DFT results

Formula  Case  Method  Remark  Result
a bilayer of H-MoSTe (Te-Mo-S from the bottom) on H-MoSTe (S-Mo-Te from the bottom) in AbA BcB stacking  sites lettered from the bottom, anions in capitals  rev-vdW-DF2  not checked against measurements; sensitive to the choice of valence shells  perpendicular distance between facing atomic planes of neighbouring layers 3.601 Å
AP-stacked heterobilayer of GaSe-structured AlSe over SnS$_2$ with the AbC AccA stacking sequence  site order bottom to top, uppercase = anion, coherently strained layers  DFT (LDA)  not checked against measurements  perpendicular distance between facing atomic planes of neighbouring layers 2.968 Å; electrostatic potential difference (vacuum above minus vacuum below) 188.4 mV; interlayer C-mode frequency (rigid-layer approximation) 18.9 cm-1; wavenumber of the rigid-layer breathing mode 32.6 cm-1
AP-stacked heterobilayer of GaSe-structured InS over ZrSe$_2$ with the AbC AccA stacking sequence  site order bottom to top, uppercase = anion, coherently strained layers  r2SCAN+rVV10  not checked against measurements  perpendicular distance between facing atomic planes of neighbouring layers 3.083 Å; electrostatic potential difference (vacuum above minus vacuum below) -17.8 mV; interlayer C-mode frequency (rigid-layer approximation) 14.8 cm-1; wavenumber of the rigid-layer breathing mode 29.2 cm-1; interlayer charge transfer (electrons moved from the lower to the upper layer) 0.48 ×10¹² cm⁻²
a bilayer of GaSe-type GaInSe2 (Se-Ga-In-Se from the bottom) on SnSe2 in AbC AbbA stacking  sites lettered from the bottom, anions in capitals, strained to a common lattice  DFT (LDA)  not checked against measurements  perpendicular distance between facing atomic planes of neighbouring layers 2.844 Å; electrostatic potential difference (vacuum above minus vacuum below) -138.1 mV; interlayer C-mode frequency (rigid-layer approximation) 18.3 cm-1; wavenumber of the rigid-layer breathing mode 26.4 cm-1
bilayer of WSiGeN4 (N-Si-N-W-N-Ge-N from the bottom) on WSiGeN4 (N-Ge-N-W-N-Si-N from the bottom) in AbBcBbA BaAcAaB stacking  site letters run upward through the stack, cations lowercase and anions uppercase  DFT (LDA)  not checked against measurements  perpendicular distance between facing atomic planes of neighbouring layers 2.797 Å; interlayer C-mode frequency (rigid-layer approximation) 22.7 cm-1; wavenumber of the rigid-layer breathing mode 25.9 cm-1
bilayer of ZrSSe (S-Zr-Se from the bottom) on ZrS$_2$ in AbC AcB stacking  site order bottom to top, uppercase = anion, coherently strained layers  optB86b-vdW  not checked against measurements; sensitive to the choice of valence shells  perpendicular distance between facing atomic planes of neighbouring layers 2.997 Å
α-In$_2$Se$_3$-type In$_2$S$_3$ bilayer with AcBbA BcCaB stacking and the fourfold-coordinated cations of both layers next to the interface  P$_⊥$ = 8 GPa, sites bottom → top, anions uppercase  optB86b-vdW  not checked against measurements; a layer's own planes slip at some shifts, so it may keep its form only by symmetry  perpendicular distance between facing atomic planes of neighbouring layers 2.318 Å; electrostatic potential difference (vacuum above minus vacuum below) 43.2 mV; interlayer C-mode frequency (rigid-layer approximation) 33.8 cm-1; wavenumber of the rigid-layer breathing mode 55.7 cm-1; electrostatic potential offset Δφ of the upper layer relative to the lower (averaged over atomic positions) 52.1 mV
bilayer of ZrSSe (S-Zr-Se from the bottom) on SnSe$_2$ in AbC AcB stacking  site order bottom to top, uppercase = anion, coherently strained layers  DFT (LDA)  not checked against measurements  perpendicular distance between facing atomic planes of neighbouring layers 2.923 Å; electrostatic potential difference (vacuum above minus vacuum below) -126.7 mV; interlayer C-mode frequency (rigid-layer approximation) 11.7 cm-1; wavenumber of the rigid-layer breathing mode 31.1 cm-1
vdW bilayer of GaSe with zero twist angle and AbbA BccB stacking  ε$_{xx}$ = ε$_{yy}$ = +4%, atomic planes listed from the bottom, A/B/C for anions and a/b/c for cations  DFT (LDA)  not checked against measurements  perpendicular distance between facing atomic planes of neighbouring layers 2.991 Å; electrostatic potential difference (vacuum above minus vacuum below) -18.3 mV; interlayer C-mode frequency (rigid-layer approximation) 16.0 cm-1; wavenumber of the rigid-layer breathing mode 26.6 cm-1; electrostatic potential offset Δφ of the upper layer relative to the lower (averaged over atomic positions) -22.3 mV